Simulation summary

Q: What does ωB97M-V//ωB97X-D3(BJ) give for the gas-phase ion-pair formation e⁻ + Al(NEt2)3 → Al(NEt2)2⁻ + NEt2⁺ (rearranged) + e⁻ (remark: not checked against measurements)?
A: The thermochemical onset at 0 K is 7.87 eV.

Task: estimate the PBE0-D3(BJ)//ωB97X-D3(BJ) result for the gas-phase DEA reaction CaI2 + e⁻ → CaI⁻ + I (remark: not checked against measurements).
Answer: thermochemical onset at 0 K 2.36 eV

Task: estimate the PBE0-D3(BJ)//ωB97X-D3(BJ) result for the gas-phase DEA reaction NbF2Cl2 + e⁻ → NbFCl2⁻ + F (remark: not checked against measurements).
Answer: thermochemical onset at 0 K 3.75 eV

Q: What does B2GP-PLYP-D3(BJ)//ωB97X-D3(BJ) give for the gas-phase dissociative electron attachment e⁻ + AlMe3(NHMe2) → AlMe2(NHMe2) + CH3⁻ (remark: not checked against measurements)?
A: The thermochemical onset at 0 K is 3.67 eV.

Task: estimate the ωB97M-V//ωB97X-D3(BJ) result for the dipolar dissociation (DD) of an isolated SiH(NiPr2) molecule by electron impact to give SiH⁻ and isomerized NiPr2⁺ (remark: not checked against measurements).
Answer: thermochemical onset at 0 K 8.02 eV

Task: estimate the PBE0-D3(BJ)//ωB97X-D3(BJ) result for the gas-phase dissociative ionization e⁻ + Si(NH2)(NMe2)2 → Si(NMe2)2 + NH2⁺ + 2 e⁻ (remark: not checked against measurements).
Answer: thermochemical onset at 0 K 13.67 eV

Task: estimate the r2SCAN-D4//ωB97X-D3(BJ) result for the gas-phase dissociative ionization e⁻ + PPhCl2 → PCl2 + Ph⁺ + 2 e⁻ (remark: not checked against measurements).
Answer: thermochemical onset at 0 K 11.34 eV

Q: What does PBE0-D3(BJ)//ωB97X-D3(BJ) give for the gas-phase dissociative ionization e⁻ + Hf(SiH3)Cl3 → Hf(SiH3)Cl2⁺ + Cl + 2 e⁻ (remark: not checked against measurements)?
A: The thermochemical onset at 0 K is 12.67 eV.

Task: estimate the r2SCAN-D4//ωB97X-D3(BJ) result for electron-impact cracking of AsH2(SH) gas to AsH(SH)⁺ + H + 2e⁻ (remark: not checked against measurements).
Answer: thermochemical onset at 0 K 10.92 eV

Q: What does CCSD(T)//ωB97X-D3(BJ) give for the gas-phase EI fragmentation pathway SiFBr3 + e⁻ → SiFBr2 + Br⁺ + 2e⁻ (remark: not checked against measurements)?
A: The thermochemical onset at 0 K is 15.60 eV.

Q: What does r2SCAN-D4//ωB97X-D3(BJ) give for the gas-phase ion-pair formation e⁻ + Ge(allyl)Cl3 → Ge(allyl)Cl2⁺ + Cl⁻ + e⁻ (remark: not checked against measurements)?
A: The thermochemical onset at 0 K is 7.88 eV.

Task: estimate the PBE0-D3(BJ)//ωB97X-D3(BJ) result for the gas-phase ion-pair formation e⁻ + HfCp2F → HfCpF⁺ + Cp⁻ + e⁻ (remark: not checked against measurements).
Answer: thermochemical onset at 0 K 9.14 eV

Task: estimate the B2GP-PLYP-D3(BJ)//ωB97X-D3(BJ) result for the gas-phase dissociative electron attachment e⁻ + dmp → (CH3)2NCH2CH2 + CH2⁻ (parent molecule: 3-dimethylaminopropyl radical) (remark: not checked against measurements).
Answer: thermochemical onset at 0 K 3.58 eV

Q: What does CCSD(T)//ωB97X-D3(BJ) give for the gas-phase dissociative electron attachment e⁻ + SiCl3I → SiCl3⁻ + I (remark: not checked against measurements)?
A: The thermochemical onset at 0 K is 0.15 eV.

Task: estimate the PBE0-D3(BJ)//ωB97X-D3(BJ) result for the gas-phase dissociative electron attachment e⁻ + NbMe → Nb⁻ + CH3 (remark: not checked against measurements; an atom's spin-orbit lowering may be too small).
Answer: thermochemical onset at 0 K 1.98 eV

Task: estimate the ωB97M-V//ωB97X-D3(BJ) result for the gas-phase ion-pair formation e⁻ + InCl2(NMe3) → InCl(NMe3)⁺ + Cl⁻ + e⁻ (remark: not checked against measurements).
Answer: thermochemical onset at 0 K 6.63 eV

Q: What does ωB97M-V//ωB97X-D3(BJ) give for the gas-phase dissociative electron attachment e⁻ + Al(acac)2 → Al(acac) + acac⁻ (acac: acetylacetonato) (remark: not checked against measurements)?
A: The thermochemical onset at 0 K is 1.89 eV.

Task: estimate the PBE0-D3(BJ)//ωB97X-D3(BJ) result for the gas-phase reaction e + CH3CF2 → CH3⁺ + CF2 + 2e (parent molecule: 1,1-difluoroethyl radical) (remark: not checked against measurements).
Answer: thermochemical onset at 0 K 12.80 eV

Task: estimate the r2SCAN-D4//ωB97X-D3(BJ) result for the gas-phase dissociative electron attachment e⁻ + TiCl2Br2 → TiCl2Br⁻ + Br (remark: not checked against measurements).
Answer: thermochemical onset at 0 K 1.60 eV

Q: What does r2SCAN-D4//ωB97X-D3(BJ) give for the gas-phase dissociative ionization e⁻ + C6H5Cl → Ph⁺ + Cl + 2 e⁻ (parent molecule: chlorobenzene)?
A: The thermochemical onset at 0 K is 12.26 eV.

Q: What does B2GP-PLYP-D3(BJ)//ωB97X-D3(BJ) give for electron-impact cracking of RhI(CO)3 gas to Rh(CO)3⁺ + I + 2e⁻ (remark: not checked against measurements)?
A: The thermochemical onset at 0 K is 10.37 eV.

Task: estimate the r2SCAN-D4//ωB97X-D3(BJ) result for the formation of the SnH3⁺/NCO⁻ ion pair in electron collisions with free SnH3(NCO) molecules (remark: not checked against measurements).
Answer: thermochemical onset at 0 K 8.12 eV

Task: estimate the B2GP-PLYP-D3(BJ)//ωB97X-D3(BJ) result for the gas-phase DEA reaction OsO2Cl + e⁻ → OsO2⁻ + Cl (remark: not checked against measurements).
Answer: thermochemical onset at 0 K 1.37 eV

Q: What does ωB97M-V//ωB97X-D3(BJ) give for the gas-phase DEA reaction CoOF2 + e⁻ → CoOF⁻ + F (remark: not checked against measurements; unsure, as CCSD(T) disagrees)?
A: The thermochemical onset at 0 K is -0.23 eV.